Calculated properties

Calculations on a Fe-for-Ti substitution (FeTi) in anatase (TiO$_2$) (ground-state configuration in each charge state) with DFT-HSE06 (remark: the supercell may bias an open shell's anisotropy; not checked against measurements) yield a lowest principal value of the elastic dipole (positive if it expands the crystal) (charge 0) of -3.0 eV, a middle principal value of the elastic dipole (positive if it expands the crystal) (charge 0) of 1.0 eV and a highest principal value of the elastic dipole (positive if it expands the crystal) (charge 0) of 1.0 eV.